DFT results

Crystal	Space group	Case	Theory	Remark	Result
amorphous Ta2O5 with 4.7 OH per 100 Å² of surface	-	reaction MoCl5 → MoCl4* + Cl* at a full inhibitor layer of aniline (bound by aniline + OH* → C6H6N* + H2O; 3.9 per nm²), simulation cell cross-section 1.27 nm²	r²SCAN+rVV10	not checked against measurements; from a constrained structure, not a true saddle; one patch of a glass that a learned potential made; the constraint may raise the top; the slab has a lower form	transition-state energy (relative to the separated reactants) 1.18 eV
dissociation C4H7NO4 ⇌ C4H6NO4⁻ + H⁺ in water	-	ligand, in any protonation state: L-aspartate	PBE0-D3(BJ)/SMD//B3LYP-D4 with 12 explicit outer waters	the method's mean absolute error on like measurements is 1.6 log units	pKa at 25 °C 3.4
appearance of F⁺ from gaseous SiF3(NH3) under electron impact (co-products: SiF2(NH3) + 2 e⁻)	-	-	r²SCAN-D4//ωB97X-D3(BJ)	not checked against measurements	thermochemical threshold energy at 0 K 22.08 eV
α-quartz SiO2	-	complex formed by an arsenic-on-silicon substitution and a tin-on-silicon substitution, charge +1, atom: O with 1 As at 1.67 Å and 1 Sn at 2.00 Å, 1.7 Å from the defect	r²SCAN ΔSCF	such values missed their lab check	core-level O 1s binding-energy shift (relative to the perfect crystal) 1.47 eV; initial-state part of the O 1s shift (relative to the perfect crystal) 2.35 eV; final-state (screening) part of the O 1s shift (relative to the perfect crystal) -0.88 eV
gas-phase dissociative ionization e⁻ + RuCp(CO) → Ru(CO)⁺ + Cp + 2 e⁻	-	-	r²SCAN-D4//ωB97X-D3(BJ)	not checked against measurements	thermochemical threshold energy at 0 K 11.29 eV
atomic F adsorbed on AlN(10-10), with one F on each top Al and one H on each top N	-	adsorbate loading of 1.08 per nm²	RPBE-D3//r²SCAN+rVV10	not checked against measurements; a bond of the surface opens	adsorption energy (negative if bound) -1.52 eV; adsorption energy (against half a free F2 molecule) -0.54 eV
gaseous GaH(OiPr)	-	name: hydrido(isopropoxo)gallium	ωB97X-D3(BJ)	-	Hirshfeld charge on the Ga atom 0.34 e; Hirshfeld charge on the lone H on the central Ga -0.11 e; Hirshfeld charge on the isopropoxo ligand -0.23 e; Hirshfeld spin population on the Ga atom 0.70; Hirshfeld spin population on the lone H on the central Ga 0.16; Hirshfeld spin population on the isopropoxo ligand 0.14
the reaction AlI3* + NiCl2* → AlClI3* + NiCl* on Al/Ni-terminated NiAl(110)	-	-	harmonic transition-state theory on RPBE//rev-vdW-DF2	close to its periodic image, so may depend on the cell's size; only an estimate, as no saddle converged; further bonds break past the saddle	log10 of the forward rate constant in s⁻¹ (200 °C, per site at unit coverages) 3.1; log10 of the forward rate constant in s⁻¹ (300 °C, per site at unit coverages) 4.7; log10 of the forward rate constant in s⁻¹ (400 °C, per site at unit coverages) 5.8
an extra Ru atom in amorphous SiO2 with one OH group to six Si	-	charge +1, Fermi level at mid-gap, mean over cells' lowest sites	HSE06 on r²SCAN geometries	not checked against measurements; the glass is a bond-switching model	solution energy (against a free Ru atom) -1.95 eV
Cl/Si(100)-(2×1) (1 ML, one Cl per dimer atom)	-	C atom (in C2HF3O2; bonded to 3 F and C) of reacted CF3COOH (inserted into a surface Si-Si bond), coverage = 0.85/nm2	r²SCAN+rVV10	other products may be lower	shortest bond length C-F 1.33 Å; longest bond length C-F 1.35 Å; bond length C-C 1.53 Å; height above the adsorbate-free surface's top heavy atom 0.9 Å
the reaction Ir(CH3C(O)CHC(CH2)O)* → Ir* + CH3C(O)CHC(CH2)O* on Al/Ir-terminated IrAl(110)	-	-	harmonic transition-state theory on optB88-vdW//rev-vdW-DF2	the same calculation in rev-vdW-DF2 missed its lab check on barriers; an earlier saddle may be higher; the saddle is mainly another motion than the bond's breaking	log10 of the forward rate constant in s⁻¹ (200 °C) 0.2; log10 of the forward rate constant in s⁻¹ (300 °C) 2.7; log10 of the forward rate constant in s⁻¹ (400 °C) 4.4; log10 of the backward rate constant in s⁻¹ (300 °C, per site at unit coverages) 2.8
m-HfO2(-111) fluorinated to 18.3 F per nm²	-	reaction Hf(C2H5)* + 3 F* → Hf vacancy + HfF3(C2H5)(g) at a top Hf atom (originally bonded to already come out onto the surface, 6.3 Å from its site, and has 6 F), 1.31 nm² cell of a rebuilt version of the surface	rev-vdW-DF2//r²SCAN+rVV10	not checked against measurements; the surface has many rebuilt forms, and lower ones may exist; the surface is metastable, as it has a lower form	desorption energy of the etch product 2.19 eV
gas-phase dissociation GaF3(py)⁻ → GaF2(py)⁻ (as loosely held pieces) + F	-	py: pyridine	ωB97M-V//ωB97X-D3(BJ)	not checked against measurements	dissociation energy at 0 K 4.58 eV
antiperovskite InTi3C	-	DFT-r2SCAN optimised crystal structure	PBEsol + Boltzmann transport with a constant mean free path	the same calculation in r2SCAN missed its lab check	ordinary weak-field Hall coefficient at 295 K (negative if electron-like) 2.16 ×10⁻¹⁰ m³/C
melt-quenched amorphous InGaZnO4 (quench rate 3 K/ps)	-	O atom (bonded to 3 In and 1 Ga; 3.01 Å from the defect) at an O vacancy (charge +2; the missing O was bonded to 1 Ga and 2 Zn; nearest metals Ga at 2.0 Å, Zn at 2.1 Å, Zn at 2.7 Å, Ga at 3.1 Å and Ga at 3.1 Å)	r2SCAN	not checked against measurements; a learned potential made the glass; the structure isn't a minimum in HSE06; includes a lasting rearrangement of the glass; without the cell's charged background, about 0.2 eV higher per unit of positive charge; with the core hole its sign may differ	initial-state O 1s binding-energy shift (relative to its element's mean in the defect-free film) 0.23 eV; initial-state O 1s binding-energy shift (relative to the same atom without the defect) -0.20 eV
hydrogen interstitial (H_i) in a-In-Ga-Zn-O with In:Ga:Zn = 5:1:3	-	mean over 8 sites with 2 In around the site, Fermi level at the conduction band minimum, against ½H2	HSE06	a learned potential made the glass; not checked against measurements	formation energy (charge -1, counting only the hydride at -1) 1.46 eV
bare β-Si3N4(0001)	-	band of the scissor of CH2 bonded to C and N (mixed with the antisymmetric deformation of CH3 bonded to C; the higher in wavenumber of 2 such; one mode per cell) at the reacting site after the step Hf(NEtMe)4 → Hf(NEtMe)3* + NEtMe*, 1.5 nm² cell	PBEsol	such values missed their lab check in r2SCAN+rVV10; the product may have lower forms	harmonic wavenumber 1415 cm-1
gas-phase reaction Si(SiCl3)(NMe2)3 → Si(NMe2)3 + SiCl3	-	-	ωB97M-V//PBE0-D3(BJ)	-	bond dissociation enthalpy at 298 K 360.5 kJ/mol; Gibbs energy of reaction at 298 K and 1 bar 302 kJ/mol; Gibbs energy of reaction at 500 K and 1 bar 259 kJ/mol; Gibbs energy of reaction at 700 K and 1 bar 218 kJ/mol
gaseous ZrF4(SMe2)	-	name: (dimethyl sulfide)tetrafluorozirconium	ωB97M-V//ωB97X-D3(BJ)	not checked against measurements; spin-contaminated	anion vertical detachment energy (the anion is in loosely held pieces) 4.19 eV
Mo(CH2CHCHCH2)(a) → Mo(a) + CH2CHCHCH2(a) on the (110) face of molybdenum	-	-	RPBE//rev-vdW-DF2	this method puts whole depositions too far uphill	reaction energy (each species adsorbed separately) 0.00 eV
Si2N2O	Cmc21	Zn on Si's site, charge 0, spin 1, about C1 symmetry, nucleus: Si with 1 O at 1.62 Å and 3 N at 1.71 to 1.74 Å, 1.74 Å from the atom with the most spin, mean of 2 alike	DD-PBE0 on HSE06 geometries	the isotropic part lacks core polarization	isotropic ²⁹Si hyperfine coupling a 14.1 MHz; axial ²⁹Si hyperfine coupling b (A∥ = a + 2b) 0.11 MHz
gas-phase reaction Ir(allyl)(chd) → Ir(chd) + allyl	-	chd: 1,3-cyclohexadiene	r²SCAN-D4//PBE0-D3(BJ)	not checked against measurements	bond dissociation enthalpy at 298 K 378.2 kJ/mol
an isolated pair of neutral Sr and Nb atoms	-	lowest electronic state found, relative to the separate atoms	scalar-relativistic r²SCAN	not checked against measurements	interaction energy (1.3 Å apart) 56.67 eV; interaction energy (1.4 Å apart) 37.53 eV; interaction energy (1.5 Å apart) 24.66 eV; interaction energy (1.6 Å apart) 16.03 eV; interaction energy (1.8 Å apart) 6.582 eV; interaction energy (2 Å apart) 2.395 eV
the reaction CHCCHCHC* → CCHCHC* + CH* on Al-terminated θ-CuAl2(001)	-	-	RPBE//rev-vdW-DF2	not checked against measurements	reaction energy (each species adsorbed separately) 0.40 eV